- In2AlNSb2 [I-4m2]: hybrid DFT (HSE06) (remark: doubtful: the cell is unstable against strain in DFT) bulk elastic modulus 66 GPa
- As1 Nb4 O16 Sb3 [P1]: MACE-MPA-0 (machine-learned potential) bulk elastic modulus 48 GPa
- Pd1 S1 [P4₂/mmc]: DFT (PBEsol) bulk elastic modulus 116 GPa
- Pb1 Si2 Sn3 [Imm2]: PET-OMAD-S (machine-learned potential) bulk elastic modulus 47 GPa
- Sc6IrRuPt4 [C2/m]: PET-OMAD-S (machine-learned potential) bulk elastic modulus 144 GPa
- Cd2 Mg1 Se6 Zn3 [P3m1]: DFT (PBEsol) bulk elastic modulus 56 GPa
- FrRbK2OCl2 [I4mm]: PET-MAD-S 1.6 (machine-learned potential) bulk elastic modulus 15 GPa
- Bi1 In3 O7 [Cmcm]: DFT (PBEsol) bulk elastic modulus 158 GPa
- MgTiIr2 [Fm-3m]: PET-OMAD-S (machine-learned potential) bulk elastic modulus 203 GPa
- Mg2 Nb1 O6 Ti1 [R3]: MACE-MPA-0 (machine-learned potential) bulk elastic modulus 166 GPa
- Sn4PbGeSi2 [I-4]: GFN1-xTB (tight binding) bulk elastic modulus 61 GPa
- As4 B1 Ga2 In1 [R3m]: DFT (PBEsol) bulk elastic modulus 72 GPa